Computed values

compound, case, theory, remark, "effective phonon energy (charge +2, along the +2/+1 configuration coordinate) [meV]", "Huang Rhys factor (charge +1, from the geometry of charge +2)", "effective phonon energy (charge +1, along the +2/+1 configuration coordinate) [meV]", emission width at 0 K (electron capture at charge +2) [eV]
baddeleyite-type HfO2, "hydrogen–oxygen defect pair (H_i–O_i), net spin moment: 1 μB for charge +2, 0 μB for charge +1, metastable defect configuration for charge +1", DD-r²SCAN, the pair isn't bound at some charges; one vibration describes it poorly; one charge is only metastable; such values missed their lab check, 25, 52, 30, 0.40